Calculated properties

Crystal, Case, Functional, Remark, "Electron affinity (from the bulk band edge, face with the higher vacuum level) [eV]", "Electron affinity (from the bulk band edge, face with the lower vacuum level) [eV]"
a free-standing (001) film of 6 cation layers cut from antipolar orthorhombic (Pbca) Hf0.5Zr0.5O2, "indexed on a 10.0 × 5.2 × 5.1 Å cell, Hf and Zr in alternate planes, at +3% biaxial strain, bare", one-shot HSE06 on r2SCAN+rVV10 orbitals and geometries, not checked against measurements; it may have no barrier to the lower form; only metastable; the k-mesh can miss a band edge, 3.57, 3.41